formula & symmetry & case & theory & remark & result \\
\hline
Cd2ZnSeTe2 & I-4m2 & neutral Te-on-Se antisite, 30-atom cell & r2SCAN meta-GGA & - & average nearest-neighbor outward relaxation at the defect site 0.139 Å; maximum displacement of a host atom from its unrelaxed position 0.140 Å \\
Ir4Ni & I4/m & (100) surface, 14.9 Å film & r2SCAN meta-GGA & - & density of states within about 0.2 eV of the Fermi energy 1.242 states/eV per atom \\
CrTiC & R3m, #160 & neutral chromium vacancy defect ($\mathrm{Vac_{Cr}}$), simulation box of 36 atoms & r2SCAN+rVV10 & - & density of states within about 0.4 eV of the Fermi energy 0.745 states/eV per atom \\
Cd$_{3}$BeTe$_{4}$(100) surface & I-42m, #121 & 9.4 Å thick film & DFT (PBEsol) & - & calculated bandgap 0.67 eV \\
Ga$_{2}$PtZr$_{2}$ & P4/mbm, #127 & - & DFT (PBEsol) & without LO-TO splitting & top zone-centre optical mode 276 cm⁻¹ \\
CoAg2Al2 & R3m & (11-20) surface, 7.0 Å film & r2SCAN meta-GGA & - & calculated bandgap 0.00 eV \\
PdEuGe$_{3}$(100) surface & I4mm, #107 & 8.9 Å thick film & HISS & doubtful: it includes the strain energy of another functional's geometry & surface energy σ 0.79 J/m² \\
Nb8Al & Fmmm & neutral Al vacancy, 36-atom cell & r2SCAN meta-GGA & - & average nearest-neighbor outward relaxation at the defect site -0.014 Å; maximum displacement of a host atom from its unrelaxed position 0.156 Å \\
Zn$_{2}$Pd$_{8}$Se & P4/mmm, #123 & - & MS-PBEl & - & density of states within about 0.4 eV of the Fermi energy 0.662 states/eV per atom \\
PdPt$_{14}$W & P4/mmm, #123 & neutral platinum vacancy defect ($\mathrm{Vac_{Pt}}$) (site 4 of 5), simulation box of 32 atoms & BEEF-vdW & - & density of states within about 0.4 eV of the Fermi energy 1.237 states/eV per atom \\
Cu$_{6}$CaSi$_{2}$ & P4/mmm, #123 & neutral antisite silicon on the copper sublattice ($\mathrm{Si_{Cu}}$) (6-fold site), simulation box of 36 atoms & v2-sregTM & - & density of states within about 0.4 eV of the Fermi energy 0.300 states/eV per atom \\
ZnNiBe$_{6}$ & R-3m, #166 & - & r2SCAN+rVV10 & - & density of states within about 0.2 eV of the Fermi energy 0.184 states/eV per atom \\
TaTe$_{2}$ & - & two-dimensional structure & r2SCAN meta-GGA & - & WF 5.02 eV \\
ZnCu$_{2}$SiS$_{2}$Se$_{2}$ & C2, #5 & - & DFT (PBEsol) & - & B$_{0}$ 82 GPa \\
Ni$_{3}$AlRh$_{4}$Mo$_{8}$ & I4/mmm, #139 & - & r2SCAN meta-GGA & - & formation energy per atom -0.06 eV per atom \\
Al$_{4}$NiY$_{2}$Si$_{2}$ & I4/mmm, #139 & neutral antisite nickel on the silicon sublattice ($\mathrm{Ni_{Si}}$), simulation box of 36 atoms & TM & - & density of states within about 0.4 eV of the Fermi energy 0.359 states/eV per atom \\